Computed values

At the PET-MAD-S 1.6 (machine-learned potential) level, BaCF (C2/m) shows a G_VRH of 20.09 GPa, a polycrystalline Young's modulus (Hill) of 52.90 GPa, a VRH Poisson's ratio of 0.317, a vL (polycrystal) of 4.157 km/s, an aggregate shear-wave velocity VS of 2.154 km/s and a θD^el of 258.1 K.
According to GGA-PBEsol, the (101) surface of Ti5CrRh4 (P4/mmm) (11.7 Å film) has a surface energy γ of 2.64 J/m².
At the optB86b-vdW level, neutral Cu_Ge in CaCu₂GaGe (Imm2) (25-atom supercell, elemental reference states) (remark: doubtful: it includes the strain energy of another functional's geometry) shows a formation energy E_f of 0.97 eV.
According to GGA-PBEsol, K₂CdSbH (P2₁/m) has an incompressibility of 19 GPa.
At the GGA-PBEsol level, a (010)-oriented BiSb₃Te₆ surface (P2₁/m) (4.3 Å thick) shows a surface energy γ of 0.24 J/m².
According to GGA-PBEsol, a neutral Cu vacancy in Li3CuCl4 (R3m) (32-atom cell, from the pure elements) has a formation energy E_f of -0.09 eV.
According to r²SCAN, La2AgNi3As4 (P-4m2) has an atomic volume of 18.1 A^3/atom.
At the HSE level, a neutral Ca vacancy in Ca2AgCu4As3 (P-4m2) (30-atom cell, from the pure elements) (remark: doubtful: it includes the strain energy of another functional's geometry) shows a formation energy E_f of 3.29 eV.